* Hf7N14Zn6 in P3, No. 143, H at an interstitial site: r²SCAN single-atom hydrogen binding energy in the host 2.36 eV, change in cell volume induced by one extra hydrogen atom -0.2 Å^3, ΔM_tot of the cell on adding one H atom 0.00 μB
* C2KLi in Pmmn, No. 59: HSE06 calculated energy gap 5.09 eV
* Rb2Ge2Se5 in P-43m: r2SCAN+rVV10 formation enthalpy -0.77 eV/atom
* HgIn2P4S12 in P2, No. 3: r2SCAN+rVV10 magnetic moment per atom 0.00 μB/atom
* Li2Mg3P4Sn in P-42m, No. 111: r²SCAN K0 56 GPa
* La2O6TaV in P2_1/c, No. 14: r²SCAN crystallographic density Dx 7.79 g/cc, decomposition energy (negative if stable) 68 meV atom⁻¹, energy of cohesion 6.99 eV/atom
* CuMg2RhSb2 in P-4m2, No. 115: r²SCAN K0 88 GPa
* C2Sc2Ti (01-13) surface in P-3m1, No. 164: r²SCAN E_vac − EF 3.36 eV
* Ge2Mo3Si4 (013) surface in Immm, No. 71: r²SCAN E_surf 2.13 J/m^2
* BaHf4Lu2S12 in Cmcm, No. 63: DD-RSH-CAM with spin-orbit coupling calculated energy gap 2.91 eV
* Ag3Be6O6(BO3) in P-62m: HSE06 magnetic moment per atom 0.00 μB/atom
* NbMnSb in P4/nmm: r²SCAN weighted surface energy of the Wulff shape 0.91 J/m^2, largest {hkl} Wulff area fraction 44 %, ECS flatness 2.04, elongation of the Wulff polyhedron 1, sphericity (Wulff construction) 0.85, E_f of a 5 nm nanoparticle -0.091 eV/atom
* Zr2TaWC4 in R-3m, interstitial H: r²SCAN single-atom hydrogen binding energy in the host -1.44 eV, change in cell volume induced by one extra hydrogen atom 5.2 Å^3, ΔM_tot of the cell on adding one H atom 0.00 μB
* Rb2GdScO4 in P2/c: r²SCAN G 54 GPa, elastic modulus 136 GPa
* MgTe in P-3m1: r2SCAN+rVV10 crystallographic density Dx 3.81 g/cc, decomposition energy (negative if stable) 66 meV atom⁻¹, energy of cohesion 3.12 eV/atom [experiment: MgTe (phase not stated): cohesive energy 2.86 eV per atom (heats of formation); MgTe (wurtzite, P63mc): density 3.85 g/cm³]
* SSe2Sm in Cmcm, No. 63, neutral vacant S site: r2SCAN+rVV10 (remark: 4f moments left out) ΔM_tot per vacancy 0.00 μB